Computed values

[r²SCAN+U] YCrW2O8 (space group P2/c): highest phonon frequency = 820 cm-1, highest longitudinal phonon frequency at gamma = 808 cm-1, mean phonon frequency = 372 cm-1, Debye temperature of the mean phonon frequency = 714 K, widest phonon gap = 0 cm-1, zero point energy = 69.3 meV/atom